Calculated properties

1. cubic W in Im-3m, cubic, random distribution of Ge on the W sublattice, 3.0 per 100 lattice sites: r²SCAN on PBEsol geometries rough share of the projected density of states at the Fermi level (on W) 99 %, rough share of the projected density of states at the Fermi level (on Ge) 1 %
2. cubic Al in Fm-3m, cubic, random distribution of F on the Al sublattice, 2.9 per 100 lattice sites: r²SCAN on PBEsol geometries (remark: many defects may have changed form on relaxing) rough share of the projected density of states at the Fermi level (on Al) 98 %, rough share of the projected density of states at the Fermi level (on F) 2 %
3. cubic CoSi2 in Fm-3m, cubic, random distribution of Cu on the Co sublattice, 5.8 per 100 lattice sites, or 17% of the Co sites: r²SCAN on PBEsol geometries rough share of the projected density of states at the Fermi level (on Co) 69 %, rough share of the projected density of states at the Fermi level (on Si) 25 %, rough share of the projected density of states at the Fermi level (on Cu) 6 %
4. cubic Rh in Fm-3m, cubic, random distribution of Ga on the Rh sublattice, 2.9 per 100 lattice sites: r²SCAN on PBEsol geometries rough share of the projected density of states at the Fermi level (on Rh) 100 %, rough share of the projected density of states at the Fermi level (on Ga) 0.0 %
5. tetragonal Al3Ti in I4/mmm, tetragonal, random distribution of Ti on the Al sublattice, D022 structure, 6.2 per 100 lattice sites, or 8% of the Al sites, begun with parallel moments: GGA-PBEsol (remark: relaxed without spin) rough share of the projected density of states at the Fermi level (on Ti) 93 %, rough share of the projected density of states at the Fermi level (on Al) 7 %
6. Ir in Fm-3m, randomly placed Ru atoms on Ir sites, 12.0 per 100 lattice sites: r²SCAN on PBEsol geometries rough share of the projected density of states at the Fermi level (on Ir) 85 %, rough share of the projected density of states at the Fermi level (on Ru) 15 %
7. cubic NiAl in Pm-3m, cubic, random distribution of Rh on the Ni sublattice, 11.8 per 100 lattice sites, or 24% of the Ni sites: r²SCAN on PBEsol geometries rough share of the projected density of states at the Fermi level (on Ni) 71 %, rough share of the projected density of states at the Fermi level (on Al) 7 %, rough share of the projected density of states at the Fermi level (on Rh) 22 %
8. Ru in P63/mmc, randomly placed W atoms on Ru sites, 3.1 per 100 lattice sites: r²SCAN on PBEsol geometries rough share of the projected density of states at the Fermi level (on Ru) 98 %, rough share of the projected density of states at the Fermi level (on W) 2 %
9. hexagonal VSi2 in P6_222, hexagonal, oxygen atoms inserted at random interstitial positions, 3.2 per 100 lattice sites, begun with parallel moments: GGA-PBEsol (remark: the interstitials may not be on their most stable site) rough share of the projected density of states at the Fermi level (on V) 92 %, rough share of the projected density of states at the Fermi level (on Si) 7 %, rough share of the projected density of states at the Fermi level (on O) 1 %
10. orthorhombic ZrSi2 in Cmcm, orthorhombic, oxygen atoms inserted at random interstitial positions, 5.9 per 100 lattice sites: r²SCAN on PBEsol geometries rough share of the projected density of states at the Fermi level (on Zr) 67 %, rough share of the projected density of states at the Fermi level (on Si) 30 %, rough share of the projected density of states at the Fermi level (on O) 3 %
11. cubic Al3Sc in Pm-3m, cubic, random distribution of Re on the Al sublattice, 12.0 per 100 lattice sites, or 16% of the Al sites: r²SCAN on PBEsol geometries rough share of the projected density of states at the Fermi level (on Sc) 40 %, rough share of the projected density of states at the Fermi level (on Al) 16 %, rough share of the projected density of states at the Fermi level (on Re) 44 %
12. amorphous solid Ni36Al54N10, melt-quenched: r²SCAN on PBEsol geometries (remark: a learned potential made the glass) rough share of the projected density of states at the Fermi level (on Ni) 83 %, rough share of the projected density of states at the Fermi level (on Al) 14 %, rough share of the projected density of states at the Fermi level (on N) 4 %
13. ZrN in Fm-3m, randomly placed Cu atoms on Zr sites, 2.9 per 100 lattice sites, or 6% of the Zr sites: r²SCAN on PBEsol geometries rough share of the projected density of states at the Fermi level (on Zr) 80 %, rough share of the projected density of states at the Fermi level (on N) 18 %, rough share of the projected density of states at the Fermi level (on Cu) 2 %